HISS run on SnGeSeTe in #9, (010) facet, 8.4 Å film (remark: doubtful: it includes the strain energy of another functional's geometry) finished: surface energy = 0.15 J/m²
SOGGA run on Au5Cu in #65, (100) facet, 9.8 Å film (remark: doubtful: it includes the strain energy of another functional's geometry) finished: surface energy = 1.43 J/m²
r2SCAN run on RbWCl6 in R-3m, (11-20) surface, 14.2 Å film finished: surface energy = 0.06 J/m²
LAK run on AgInSeTe in #9, (010) facet, 13.3 Å film (remark: doubtful: it includes the strain energy of another functional's geometry) finished: surface energy = 0.32 J/m²